We ran Boltzmann transport with scattering in proportion to the density of states (r2SCAN's bands fitted to HSE06's, with spin-orbit coupling) on BaCu2O2 (barium copper oxide) (I4_1/amd, #141) (temperature: 300, bands: hse06, doping: 20) and found that its Seebeck coefficient at 300 K and an electron concentration of 10²⁰ cm⁻³ with a scattering rate proportional to the density of states is -39 μV/K and its p-type Seebeck coefficient S (10²⁰ cm⁻³, 300 K, DOS-proportional scattering) is 128 μV/K.
We ran Boltzmann transport with scattering in proportion to the density of states (r2SCAN's bands fitted to HSE06's, with spin-orbit coupling) on YAgTe2 (yttrium silver telluride) (P-42_1m, #113) (temperature: 300, bands: hse06, doping: 20) and found that its Seebeck coefficient at 300 K and an electron concentration of 10²⁰ cm⁻³ with a scattering rate proportional to the density of states is -72 μV/K and its p-type Seebeck coefficient S (10²⁰ cm⁻³, 300 K, DOS-proportional scattering) is 43 μV/K.